{"formula": "trigonal ordered Ga₀.₅Al₀.₅As", "sg": "P3m1, No. 156", "case": "P3m1 order with 17% unlike pairs", "xc": "DFT-PBE", "calculated energy gap [eV]": 0.7}
{"formula": "YLuSe2F2", "sg": "R-3m", "case": "+1.6% biaxial strain in the (0001) plane, other dimensions held", "xc": "DFT-PBEsol", "electron band mass [m_e]": 0.53}